fluorinated wurtzite ZnO(10-10), with 11.9 F per nm², ligand transfer F* + TiCl4 → Cl* + TiFCl3, which hands Cl to a top Zn atom (originally bonded to 4 F and 1 O; already with 1 Cl in place of as many F), 1.34 nm² cell by r2SCAN+rVV10 (remark: the surface is metastable, as it has a lower form) => zero-point energy change upon adsorption prior to reaction 0.04 eV, ZPE(separated products) − ZPE(separated reactants) 0.00 eV
bare Ru(0001) surface, reaction WF6 → WF5* + F* (dissociative adsorption), periodic surface cell, 1.01 nm² by r2SCAN+rVV10 => ZPE shift of the initial-state adsorption energy (before reaction) 0.00 eV, ΔZPE of reaction (separated reactants → product) -0.02 eV
a-InGaZnO4 surface with an areal OH density of 6.9 × 10¹⁴ cm⁻², reaction O-H* + AlMe2(OiPr) → O-AlMe(OiPr)* + CH4 (first ligand exchange), slab area 1.16 nm² per cell by r2SCAN+rVV10 (remark: includes a rearrangement of the surface; one patch of a glass that a learned potential made) => ZPE(adsorbed pre-reaction complex) − ZPE(separated reactants) 0.04 eV
F-terminated β-Ga2O3(010) (11.6 F/nm²), ligand transfer F* + TiCl4 → Cl* + TiFCl3, which hands Cl to a top Ga atom (originally bonded to 3 F and 2 O), 1.37 nm^2 surface supercell by r2SCAN+rVV10 (remark: the surface is metastable, as it has a lower form) => zero-point energy change upon adsorption prior to reaction 0.03 eV, ZPE(separated products) − ZPE(separated reactants) 0.01 eV
Si(100)-(2×1) passivated with one H per dimer atom (two per dimer), etch step (*Ge)2(*SiH)SiH + H2O2(g) → (*Ge)(*SiH)SiH(OH) + *Ge(OH) (H2O2 breaking the Si-Ge back bond; Ge in place of two of the site's Si neighbours), 1.18 nm^2 surface supercell by r2SCAN+rVV10 => zero-point energy change upon adsorption prior to reaction 0.04 eV, ΔZPE of reaction (separated reactants → product) 0.06 eV
α-cristobalite SiO2(101) with single silanols (one OH per surface Si) at 4.9 per nm², reaction O-SiMe3* + OH → O-SiMe2(OH)* + Me (ligand's substitution by a radical; following O-H* + SiMe3(NMe2) → O-SiMe3* + HNMe2; the grafted Si is bonded to one O of the surface), periodic surface cell, 1.63 nm² by r2SCAN+rVV10 => ZPE shift of the initial-state adsorption energy (before reaction) 0.06 eV
hydroxylated monoclinic-phase HfO2 (-111), OH site density 2.3 per nm² terminal plus 2.3 per nm² bridging, reaction O-H* + Ir(acac)3 → O-Ir(acac)2* + Hacac (first ligand exchange), periodic surface cell, 1.31 nm² by r2SCAN+rVV10 (remark: a structure isn't fully relaxed; that state lies past the path's highest saddle) => ZPE shift of the initial-state adsorption energy (before reaction) 0.02 eV
otherwise H-covered 4H-SiC(0001), reaction C2H4(g) → C2H4* (addition to dangling bonds; one C atom bonds to the bare site) at a bare Si atom, a neighbouring Si bears H, 0.98 nm² cell by r2SCAN+rVV10 => ZPE shift of the initial-state adsorption energy (before reaction) 0.03 eV, ΔZPE of reaction (separated reactants → product) 0.02 eV